Σ43 (761)[-111] symmetric tilt grain boundary in bcc Nb by r²SCAN => shortest Nb-Nb distance 2.58 Å